Computed values

Task: estimate the HISS result for a (001)-oriented ScTiNi surface in Pnma (7.3 Å thick) (remark: doubtful: it includes the strain energy of another functional's geometry).
Answer: surface formation energy 2.03 J/m^2

Q: What does hybrid DFT (HSE06) give for a (11-20)-oriented YZnAsO surface in R-3m (5.9 Å thick)?
A: The surface formation energy is 0.84 J/m^2.

Q: What does DFT (r2SCAN) give for a (010)-oriented cesium tin fluoride surface in Pnma (6.8 Å thick) (remark: doubtful: it includes the strain energy of another functional's geometry)?
A: The surface formation energy is 0.25 J/m^2.

Task: estimate the hybrid DFT (HSE06) result for a (10-10)-oriented TaMnGe surface in P-62m (5.6 Å thick) (remark: doubtful: it includes the strain energy of another functional's geometry).
Answer: surface formation energy 2.43 J/m^2

Task: estimate the DFT (r2SCAN) result for a (11-20)-oriented LiCrSe2 surface in P-3m1 (10.9 Å thick).
Answer: surface formation energy 0.86 J/m^2

Q: What does BEEF-vdW give for a (101)-oriented Pt2Ni3Al5 surface in P4/mmm (8.7 Å thick) (remark: doubtful: it includes the strain energy of another functional's geometry)?
A: The surface formation energy is 2.04 J/m^2.

Q: What does DFT (r2SCAN) give for a (110)-oriented MoPt2Si2Ge surface in Pmc2_1 (9.8 Å thick)?
A: The surface formation energy is 1.89 J/m^2.

Q: What does rigid-ion Morse (force field) give for the (100) surface of Ruddlesden-Popper Sr2TiO4 in I4/mmm (7.7 Å film)?
A: The surface formation energy is 1.07 J/m^2.

Q: What does r2SCAN+D3(BJ)-ATM give for a (001)-oriented Sc5S2 surface in C2/c (12.4 Å thick) (remark: doubtful: it includes the strain energy of another functional's geometry)?
A: The surface formation energy is 1.49 J/m^2.

Task: estimate the MACE-MPA-0 (machine-learned potential) result for a (10-10)-oriented BaRh2Sb surface in R-3m (5.2 Å thick).
Answer: surface formation energy 0.75 J/m^2

Q: What does r2SCAN+D3(BJ)+SOC give for a (100)-oriented PtCu3 surface in I4/mmm (5.6 Å thick) (remark: doubtful: it includes the strain energy of another functional's geometry)?
A: The surface formation energy is 2.42 J/m^2.

Task: estimate the DFT (PBEsol) result for the (110) surface of InGaSb2 in Pmc21 (3.9 Å film).
Answer: surface formation energy 0.39 J/m^2